r2SCAN ΔSCF on r2SCAN+rVV10 geometries run on α-cristobalite SiO2(101) with 4.9 single silanols per nm², surface O atom (bonded to H and Si, and to Hf of the adsorbate; level with the adsorbate-free surface's top heavy atom) beside the adsorbed product of the step O-HfBr3* + NH3 → O-HfBr2(NH2)* + HBr (earlier: HfBr4 binds at O-H and loses Br as HBr), coverage 0.61 per nm² (remark: its lab check passed, but had no case like this; the product may have lower forms) finished: O 1s XPS binding energy referred to the vacuum level of the surface before adsorption and calibrated to a single measured peak = 539.52 eV, ΔBE(O 1s) vs. the substrate peak = 1.55 eV, O 1s CLS in the initial-state approximation, relative to the substrate peak = 1.43 eV, final-state contribution to the O 1s core-level shift relative to the substrate peak = 0.12 eV